alpha-quartz SiO<sub>2</sub>, (Li<sub>i</sub>–N<sub>O</sub>) defect complex, charge +1, spin 1/2, about C1 symmetry, nucleus: O with 2 Si at 1.60 to 1.62 Å, 2.67 Å from the atom with the most spin by DD-PBE0 on HSE06 geometries => isotropic ¹⁷O hyperfine coupling a -3.57 MHz, axial ¹⁷O hyperfine coupling b (A∥ = a + 2b) -4.24 MHz, quadrupole coupling eQVzz/h of ¹⁷O -5.47 MHz, net spin on the atom (in its Voronoi cell) 0.020 electrons